Computed values

1. Ti$_{2}$VAg (P4/mmm, no. 123): r²SCAN DOS at E$_{F}$ 0.71 per eV per atom
2. Cu$_{2}$AgZn$_{8}$ (C2/m, no. 12): r²SCAN DOS at E$_{F}$ 0.20 per eV per atom
3. Ba$_{6}$Pt$_{2}$NBr$_{3}$ (C2/m, no. 12): r2SCAN+rVV10 DOS at E$_{F}$ 0.44 per eV per atom
4. Sc$_{2}$CuGa$_{3}$ (Pmm2, no. 25): r²SCAN DOS at E$_{F}$ 0.58 per eV per atom
5. KRhUS$_{3}$ (Cmcm, no. 63): r²SCAN DOS at E$_{F}$ 0.34 per eV per atom
6. Ti$_{3}$ZnGa$_{4}$ (Pmna, no. 53): r²SCAN DOS at E$_{F}$ 0.48 per eV per atom
7. MgPd$_{7}$As$_{2}$Te$_{2}$ (I4/mmm, no. 139): r²SCAN DOS at E$_{F}$ 0.41 per eV per atom
8. LaCu4 (I-4m2): r²SCAN DOS at E$_{F}$ 0.45 per eV per atom
9. Ag6GeO4(SeO4) (I41/amd): r²SCAN DOS at E$_{F}$ 0.030 per eV per atom
10. BaAu$_{11}$Ge (C2/m, no. 12): r²SCAN DOS at E$_{F}$ 0.25 per eV per atom
11. NdTe$_{3}$ (Cmcm, no. 63): r2SCAN+rVV10 DOS at E$_{F}$ 0.20 per eV per atom
12. Co$_{2}$GeS$_{4}$ (Fd$\bar{3}$m, no. 227): r²SCAN DOS at E$_{F}$ 0.37 per eV per atom